First-principles data

r2SCAN gives monoclinic Al₇Ga₆ (space group C2/m, No. 12) a Bader volume averaged over Ga sites of 20.4 Å3 and a Bader volume averaged over Al sites of 15.2 Å3.